Calculated properties

At the rMGGAC level, YGaO₃ (#74) shows a me* of 0.82 m_0.
At the r²SCAN level, Mg2PbCl6 (P-31m) (+1.5% biaxial strain in the (0001) plane) (remark: doubtful) shows a me* of 0.89 m_0.
According to GGA-PBEsol, MgCd₃Zn₂S₆ (#8) has a me* of 0.16 m_0.
At the GGA-PBEsol level, ZnO (P3m1) (+2.4% uniaxial strain along [11-20], other dimensions held) shows a me* of 0.11 m_0. In experiments on unstrained ZnO (wurtzite, P63mc), the electron mass is 0.23 m_e (band mass, high-frequency limit, cyclotron resonance).
At the vdW-DF-C09 level, C₂H₁₂Ga₂N₂ (#14) (P = 2 GPa) shows a me* of 1.51 m_0.
According to GGA-PBEsol, PbTiAs₂O₈ (#12) (+4.5% equibiaxial strain in (010)) has a me* of 1.15 m_0.
At the GGA-PBEsol level, MgLa₂SiO₆ (#148) (-1.2% equibiaxial strain in (0001)) shows a me* of 0.80 m_0.
At the GGA-PBEsol level, SnSiGeO₆ (#1) (+0.8% equibiaxial strain in (010)) shows a me* of 0.47 m_0.
At the optB88-vdW level, Li₂AlH₅ (#123) shows a me* of 0.63 m_0.
According to TASK, LiNbO3-type LiTaO₃ (uniaxial strain ε = +2% along [11̄00]) (remark: doubtful) has a me* of 0.92 m_0.
At the r2SCAN+rVV10 level, Zr3Sn2S3Se7 (P3m1) shows a me* of 0.47 m_0.
According to r2SCAN+SOC, Na₂ThSb₂ (#164) (shear strain of +1.5% between the [11̄00] and [112̄0] directions) (remark: doubtful) has a me* of 0.67 m_0.
According to r²SCAN, ZnAlNO (#26) has a me* of 0.27 m_0.
At the GGA-PBEsol level, Pb2CdZnSe4 (P3m1) shows a me* of 0.54 m_0.
According to r²SCAN, Pb7SnS6Se2 (P2/m) (remark: doubtful) has a me* of 0.16 m_0.
According to WC, Rb₂MgCdF₆ (#225) has a me* of 0.52 m_0.